Computed values

1. W diffusion along the Σ3(111)[1-10] symmetric tilt GB in bcc Mo: r²SCAN (remark: this method missed its lab check) Em(W_Mo–V_Mo) along [1-10] 1.39 eV, Em(W_Mo–V_Mo) along [11-2] 1.39 eV, migration energy of the W interstitial or interstitialcy along [1-10] 1.45 eV, migration energy of the W interstitial or interstitialcy along [11-2] 1.46 eV
2. W interface diffusion at the Mo(110) ∥ TiN(111) CSL interface (Ti termination), matched at 14:13 surface cells, rotated by 0.8°, TiN strained by 0.2% and -2.7%: r²SCAN (remark: this method missed its lab check; an idealized interface) Em(W_Mo–V_Mo) along [-111] 1.44 eV, Em(W_Mo–V_Mo) along [1-12] 1.44 eV